Simulation summary

formula; space group; system; method; remark; mean electron effective mass [electron masses]
Cs2Pb2Cl3Br3; P-4m2; at 1 GPa; PBE+D3(BJ); -; 0.22
Sn2HfTiO6; Amm2; +1.2% strain applied along the [001] axis; LAK; doubtful; 1.29
In8TeSSe6; P3m1; -; r²SCAN+rVV10; -; 0.12
InGa3Al2N6; Cm; +1.5% biaxial strain in the (001) plane, other dimensions held; PBE; -; 0.17
InGaO3; R3c; +1.5% biaxial strain in the (0001) plane; GLLB-SC; -; 0.23
CsBiF4; R-3m; at 3 GPa; LDA; -; 1.24
Sr2HfPbO6; Fm-3m; -; mBJ; -; 0.43
CdMg4S5; R3m; -; PBEsol; -; 0.24
Al2TaNbO8; Cm; -3% (001) biaxial strain; LDA; doubtful; 3.30
WSi2O6; C222; -; PBE; doubtful: the gap is so narrow that the bands may be inverted; 1.43
MgZnSe2; P3m1; -; PBEsol+U; -; 0.13
Pb2HfTiO6; P4/mmm; -; revPBE; -; 0.79
Ga3ScO6; R32; -; r2SCAN; -; 0.31
zinc-blende SiGe; F-43m; +0.75% (001) biaxial strain; WC; doubtful: the result may have an error that comes from the set-up or the analysis; 0.28
MgSnZn2O4; P-42m; at 8 GPa; WC; -; 0.39
Al4S3Se3; P2/m; -; PBE+D3(BJ); doubtful; 0.29
Cd3SeTe2; Cm; +1% strain applied along the [001] axis; PBE; -; 0.06
H12CuSiN2O6; P-1; -; r²SCAN+D3(BJ); doubtful; 3.60
LaCN2Cl; P2_1/m; +1.5% (001) biaxial strain; PBEsol; -; 2.00
LiSbTe2; Fd-3m; -; SCAN; -; 0.21
InAlP2; P-4m2; -1% strain applied along the [001] axis; PBEsol; -; 0.33
SrBi2TiO6; R32; -; r2SCAN; -; 0.93
TaNbO5; Pm; -; vdW-DF-cx; doubtful; 0.51
CuAlF4; Cmmm; -; PBE; -; 0.65